amorphous In-Zn mixed oxide with a molar In-to-Zn ratio of 2:1, In atom (with a share of the trapped electrons; neighbours O at 2.08, 2.09 and 2.28 Å; nearest metal Zn at 2.60 Å; 2.93 Å from the defect) at interstitial H (charge -1; as a hydroxyl; nearest metals Zn at 2.4 Å, In at 2.8 Å, In at 2.9 Å, In at 3.0 Å and In at 3.1 Å) by r2SCAN ΔSCF (remark: not checked against measurements; a learned potential made the glass; metals trap two of the electrons, and in HSE06 such forms are almost never as stable as charge +1; without the cell's charged background, about 0.2 eV higher per unit of positive charge) → E$_{B}$(In 3d) − ⟨E$_{B}$(In 3d, defect-free film)⟩ -0.16 eV
amorphous oxide with a metal composition of In:Ga:Zn = 4:1:1, nearest metal to an H on metal at interstitial H (charge -1) by HSE06 ΔSCF on r2SCAN geometries (remark: not checked against measurements; a learned potential made the glass; without the cell's charged background, about 0.2 eV higher per unit of positive charge; some sites aren't minima in HSE06; some sites include a lasting rearrangement of the glass; most sites probably have a lower form) → In 3d binding energy minus its mean value in the defect-free film (averaged over 15 In sites) -0.10 eV, minimum In 3d core-level binding-energy shift over 15 In sites (relative to the In mean in the defect-free film) -0.45 eV, In 3d core-level binding energy shift relative to the In average in the defect-free film (maximum over 15 sites where the atom is In) 0.21 eV, In 3d XPS binding energy shift from the indium average of the defect-free film, mean of the 9 sites coordinated to 4 O and 1 H -0.07 eV
glassy In$_{2}$O$_{3}$, metal atom (of those within 4 Å) whose 1s level changes most at interstitial H (charge +1) by r2SCAN ΔSCF (remark: not checked against measurements; a learned potential made the glass; without the cell's charged background, about 0.2 eV higher per unit of positive charge; some sites aren't minima in HSE06; some sites include a lasting rearrangement of the glass) → In 3d binding energy minus its mean value in the defect-free film (averaged over 29 In sites) 0.27 eV, minimum In 3d core-level binding-energy shift over 29 In sites (relative to the In mean in the defect-free film) -0.13 eV, In 3d core-level binding energy shift relative to the In average in the defect-free film (maximum over 29 sites where the atom is In) 0.86 eV, average In 3d chemical shift for indium bonded to 5 O (13 sites, relative to the mean indium binding energy in the defect-free film) 0.29 eV, average In 3d chemical shift for indium bonded to 6 O (14 sites, relative to the mean indium binding energy in the defect-free film) 0.20 eV
amorphous In-Ga mixed oxide with a molar In-to-Ga ratio of 2:1, In atom (neighbours O at 2.10, 2.14, 2.16, 2.16, 2.18 and 2.24 Å; nearest metal Ga at 3.07 Å), quenched, defect-free, sample ID 3 by r2SCAN ΔSCF (remark: not checked against measurements; a learned potential made the glass) → E$_{B}$(In 3d) − ⟨E$_{B}$(In 3d, defect-free film)⟩ -0.36 eV
amorphous oxide with a metal composition of In:Ga:Zn = 3:1:1, In atom (with a share of the trapped electrons; neighbours O at 2.17, 2.28, 2.36, 2.36 and 2.37 Å; nearest metal In at 2.85 Å; 2.47 Å from the defect) at interstitial H (charge -1; as a hydroxyl; nearest metals Zn at 2.3 Å, In at 2.5 Å, Zn at 2.5 Å, In at 2.7 Å and In at 3.0 Å) by HSE06 ΔSCF on r2SCAN geometries (remark: not checked against measurements; a learned potential made the glass; metals trap two of the electrons, and in HSE06 such forms are almost never as stable as charge +1; without the cell's charged background, about 0.2 eV higher per unit of positive charge) → E$_{B}$(In 3d) − ⟨E$_{B}$(In 3d, defect-free film)⟩ 0.04 eV